CoNiSi₄ [R3̄m], manganese on the cobalt site (Mn_Co), sublattice concentration 1/4
functional: GGA-PBE
density of states within about 0.4 eV of the Fermi level: 0.309 states/eV per atom

Pt₂CuIn [P4/mmm]
functional: LAK
density of states within about 0.4 eV of the Fermi level: 0.264 states/eV per atom

Mo2CuAl5 [P4/mmm], neutral Al vacancy (next to 6 Al, 2 Cu and 4 Mo), 32-atom cell
functional: GGA-PBEsol
density of states within about 0.4 eV of the Fermi level: 0.362 states/eV per atom

PtSTe [P3m1], Bi substituting for Te, 1 in 9
functional: SCAN
density of states within about 0.4 eV of the Fermi level: 0.206 states/eV per atom

Cd₄S₃Te [R3̄m], indium on the cadmium site (In_Cd) (next to 6 S), sublattice concentration 1/16
functional: r2SCAN+D3(BJ)
density of states within about 0.4 eV of the Fermi level: 0.102 states/eV per atom

HfPt₂SeTe₅ [P3m1], phosphorus on the tellurium site (P_Te) (site 4 of 5), sublattice concentration 1/20
functional: optB88-vdW
density of states within about 0.4 eV of the Fermi level: 0.304 states/eV per atom

Si4C3Ge [Amm2], neutral Ge interstitial, 48-atom cell
functional: DFT-LDA
density of states within about 0.4 eV of the Fermi level: 0.086 states/eV per atom

RuPdSi₄ [R3̄m], neutral vacant ruthenium site (Va_Ru), 24 atoms/cell
functional: GGA-PBEsol
density of states within about 0.4 eV of the Fermi level: 0.353 states/eV per atom

TiTaAl₆ [P4/mmm], neutral antisite aluminum on the tantalum sublattice (Al_Ta), 32 atoms/cell
functional: SCAN
density of states within about 0.4 eV of the Fermi level: 0.308 states/eV per atom

TiCoSi [P31m], neutral Si vacancy (next to 3 Co and 6 Ti), 27-atom cell
functional: GGA-PBEsol
density of states within about 0.4 eV of the Fermi level: 0.667 states/eV per atom

WVS₄ [P6̄m2], niobium on the tungsten site (Nb_W), sublattice concentration 1/4
functional: PBE+D3(BJ)
density of states within about 0.4 eV of the Fermi level: 0.404 states/eV per atom
spin polarisation near the Fermi level: -18.60 %
net spin moment of the cell: 3.193 μB
largest spin moment on one atom: 0.672 μB

V2Pt5NiSi8 [Pm]
functional: DFT-LDA
density of states within about 0.4 eV of the Fermi level: 0.569 states/eV per atom
spin polarisation near the Fermi level: 2.01 %
largest spin moment on one atom: 0.507 μB